Simulation summary

Ba2 Cl6 Sn1 (P-62m, hexagonal) by r²SCAN+rVV10 -> heat of formation -2.4 eV per atom
Hf4 Nb3 Pt1 (Im-3m, cubic) by DFT (r2SCAN) -> heat of formation -0.2 eV per atom
F2 K1 Na1 O5 Ta2 (Ima2, orthorhombic) by DFT (r2SCAN) -> heat of formation -3.1 eV per atom
O3-NaScO2 (R-3m, rhombohedral) by r²SCAN+rVV10 -> heat of formation -3.2 eV per atom
Ca1 Ga1 H1 Si1 (P4/nmm, tetragonal) by DFT (r2SCAN) -> heat of formation -0.4 eV per atom
Ag3 Na3 Sb2 (R-3m, rhombohedral) by r²SCAN+rVV10 -> heat of formation -0.3 eV per atom
Li2 Sb1 Te5 (P4/mmm, tetragonal) by DFT (PBEsol) -> heat of formation -0.3 eV per atom
Ba2 Ni1 Si3 (P-62m, hexagonal) by DFT (r2SCAN) -> heat of formation -0.6 eV per atom
Ga3GeS3 (R-3m) by r²SCAN+D4 -> heat of formation -0.6 eV per atom
Cs2Ag3BH4 (P3) by r²SCAN+rVV10 -> heat of formation -0.2 eV per atom
YZrBi (I4/mmm) by r²SCAN+rVV10 -> heat of formation -0.7 eV per atom
Ir2 P1 Si1 Sr1 (I4mm, tetragonal) by DFT (PBEsol) -> heat of formation -0.9 eV per atom
Ba1 P2 Si1 (I-42d, tetragonal) by r²SCAN+rVV10 -> heat of formation -0.9 eV per atom
B1 C1 Ca2 F3 (P4/nbm, tetragonal) by r²SCAN+rVV10 -> heat of formation -2.9 eV per atom
As1 Ba1 K1 (F-43m, cubic) by r²SCAN+rVV10 -> heat of formation -1.0 eV per atom
Cd1 La6 Pb1 (Fm-3m, cubic) by DFT (r2SCAN) -> heat of formation -0.3 eV per atom